DFT results

[PBEsol] a (100) superlattice of anatase TiO2 and ZrO2, 3 and 1 cation planes in turn, stress-free, space group P21/m, the ideal anatase cell's axes (remark: the same calculation in PBEsol on the r2SCAN+rVV10 structure missed its lab check): high-frequency dielectric constant along a = 6.22, optical dielectric constant along the b axis = 6.11, high-frequency dielectric constant along c = 5.70
[LDA] Ruddlesden-Popper Ba4Ti3O10, (001) film at +2% biaxial strain, space group Fmm2, the ideal Ruddlesden-Popper cell's axes a ≤ b (remark: the same calculation in PBEsol on the r2SCAN+rVV10 structure missed its lab check): high-frequency dielectric constant along a = 5.44, optical dielectric constant along the b axis = 5.44, high-frequency dielectric constant along c = 5.64
[PBEsol] In-doped rutile TiO2 with 2 In replacing Ti and 2 interstitial H per 8 formula units, most favorable arrangement found, cell and ions relaxed, space group Pm, axes referred to ideal rutile, a ≤ b (remark: the same calculation in PBEsol on the r2SCAN+rVV10 structure missed its lab check): high-frequency dielectric constant along a = 6.05, optical dielectric constant along the b axis = 6.28, high-frequency dielectric constant along c = 6.60
[PBEsol] P-doped rutile TiO2 (4 P on Ti sites and 1 Ti vacancy per 12 formula units), space group C2, lowest-energy configuration sampled, fully relaxed at zero pressure, a ≤ b in the parent rutile frame (remark: the same calculation in PBEsol on the r2SCAN+rVV10 structure missed its lab check; the rutile cell is partly reconstructed): high-frequency dielectric constant along a = 4.84, optical dielectric constant along the b axis = 5.04, high-frequency dielectric constant along c = 4.78
[PBEsol] perovskite SrZrO3 with 2 Hf for Zr in 8 formula units, one quasi-random cell, stress-free, space group P21/m, pseudocubic axes a ≤ b ≤ c (remark: the same calculation in PBEsol on the r2SCAN+rVV10 structure missed its lab check): high-frequency dielectric constant along a = 4.59, optical dielectric constant along the b axis = 4.62, high-frequency dielectric constant along c = 4.62
[PBEsol] anatase-type TiO2–GeO2 superlattice with (100) stacking, 3 and 1 cation planes in turn, stress-free, space group Pmma, the ideal anatase cell's axes (remark: the same calculation in PBEsol on the r2SCAN+rVV10 structure missed its lab check): high-frequency dielectric constant along a = 6.09, optical dielectric constant along the b axis = 6.08, high-frequency dielectric constant along c = 5.77
[PBEsol] coherent rutile TiO2/ZrO2 multilayer with periodic (101) stacking, layers alternately 1 and 3 cation planes thick, stress-free, space group Pc, axes in the ideal rutile setting (remark: the same calculation in PBEsol on the r2SCAN+rVV10 structure missed its lab check): high-frequency dielectric constant along a = 5.23, optical dielectric constant along the b axis = 5.33, high-frequency dielectric constant along c = 6.00
[LDA] perovskite BaTiO3 with 1 La for Ba and 1 Li for Ba in 8 formula units, lowest arrangement found, stress-free, space group P4mm, pseudocubic axes a ≤ b ≤ c (remark: the same calculation in PBEsol on the r2SCAN+rVV10 structure missed its lab check): high-frequency dielectric constant along a = 6.45, optical dielectric constant along the b axis = 6.45, high-frequency dielectric constant along c = 5.90
[PBEsol] Ce-doped SrZrO3 perovskite (1 Ce replacing Zr per 8 f.u.), fully relaxed, P-1, pseudocubic setting, a ≤ b ≤ c (remark: the same calculation in PBEsol on the r2SCAN+rVV10 structure missed its lab check): high-frequency dielectric constant along a = 4.73, optical dielectric constant along the b axis = 4.77, high-frequency dielectric constant along c = 4.77
[LDA] In-doped rutile TiO2 with 1 In replacing Ti and 1 interstitial Li per 16 formula units, space group P1, lowest-energy configuration sampled, fully relaxed at zero pressure, a ≤ b in the parent rutile frame (remark: the same calculation in PBEsol on the r2SCAN+rVV10 structure missed its lab check; the rutile cell can't hold a distortion that may lower it): high-frequency dielectric constant along a = 6.86, optical dielectric constant along the b axis = 6.91, high-frequency dielectric constant along c = 8.15
[PBEsol on r2SCAN+rVV10 geometries] a (001) superlattice of anatase TiO2 and ZrO2, 5 and 1 cation planes in turn, stress-free, space group C2, the ideal anatase cell's axes a ≤ b (remark: this method missed its lab check): high-frequency dielectric constant along a = 6.46, optical dielectric constant along the b axis = 6.46, high-frequency dielectric constant along c = 5.81
[PBEsol on r2SCAN+rVV10 geometries] Ba-substituted Ruddlesden-Popper Sr4Ti3O10 (4 Ba on Sr sites per 2 f.u.), lowest arrangement found, stress-free, space group Fmm2, the ideal Ruddlesden-Popper cell's axes a ≤ b (remark: this method missed its lab check): high-frequency dielectric constant along a = 5.80, optical dielectric constant along the b axis = 5.80, high-frequency dielectric constant along c = 5.60
[PBEsol on r2SCAN+rVV10 geometries] LaLuO3 perovskite, orthorhombic Pnma film, (110) epitaxy, isotropic in-plane strain +2%, pseudocubic axes b ≥ a (remark: this method missed its lab check): high-frequency dielectric constant along a = 4.69, optical dielectric constant along the b axis = 4.69, high-frequency dielectric constant along c = 4.51
[PBEsol] perovskite-type SrTiO3 in which sodium replaces 2 of the strontium atoms and tantalum replaces 2 of the titanium atoms in 8 formula units, single SQS realization, lattice and atoms fully relaxed at zero pressure, Cm, axes apc ≤ bpc ≤ cpc (remark: the same calculation in PBEsol on the r2SCAN+rVV10 structure missed its lab check): high-frequency dielectric constant along a = 5.68, optical dielectric constant along the b axis = 5.79, high-frequency dielectric constant along c = 5.79
[PBEsol] BaZrO3 perovskite with 2 Sc on Zr sites and 1 oxygen vacancy per 8 f.u., energetically lowest arrangement found, zero-stress geometry, Amm2, pseudocubic a ≤ b ≤ c (a shortest, c longest) (remark: the same calculation in PBEsol on the r2SCAN+rVV10 structure missed its lab check; its symmetry isn't settled): high-frequency dielectric constant along a = 4.85, optical dielectric constant along the b axis = 4.85, high-frequency dielectric constant along c = 4.80
[PBEsol] perovskite-type SrTiO3 in which barium replaces 4 of the strontium atoms and hafnium replaces 4 of the titanium atoms in 8 formula units, a single unstressed quasirandom cell of Cc symmetry, pseudocubic lattice parameters a ≤ b ≤ c (remark: the same calculation in PBEsol on the r2SCAN+rVV10 structure missed its lab check): high-frequency dielectric constant along a = 5.18, optical dielectric constant along the b axis = 5.16, high-frequency dielectric constant along c = 5.16